Computed values

## Ni2CrTi3P6O24 [R3]
r2SCAN+U results
depth of the opposite-spin VBM below the overall VBM: 2.00 eV
opposite-spin conduction band edge above the CBM: 0.19 eV